Compound  Case  Method  Remark  +1/-1 trap level above the valence band edge of amorphous InGa3Zn2O8 [eV]  (+1/-1) charge transition level below the CBM of amorphous InGa3Zn2O8 [eV]  +1/-1 trap level above the valence band edge of amorphous HfO2 [eV]  (+1/-1) charge transition level below the CBM of amorphous HfO2 [eV]
Ga on Hf's site near the interface of amorphous HfO2 on amorphous InGa3Zn2O8  1.5 Å into the amorphous HfO2 from interface 2, at a site bonded to 6 O  HSE06  one site in one model; involves a charge at which the stack's own anions bond to each other; this method missed its lab check  1.33  1.53  1.26  4.30